Calculated properties

Calculations on a Ge atom (bonded to 4 Cl, and to 2 O of the surface) of intact adsorbed GeCl4 on hydroxylated monoclinic HfO2(-111), with 2.3 terminal OH and 2.3 bridging OH per nm² (coverage 0.76 per nm²) with r2SCAN ΔSCF on r2SCAN+rVV10 geometries (remark: not checked against measurements; a 3p hole stands in for the 3d one; at best metastable, as a reacted form is lower) yield a core-level Ge 3d5/2 binding-energy shift (relative to Ge bonded to 4 Cl in gaseous GeCl4) of -2.57 eV, an initial-state part of the Ge 3d5/2 shift (relative to Ge bonded to 4 Cl in gaseous GeCl4) of -1.24 eV and a final-state (screening) part of the Ge 3d5/2 shift (relative to Ge bonded to 4 Cl in gaseous GeCl4) of -1.33 eV.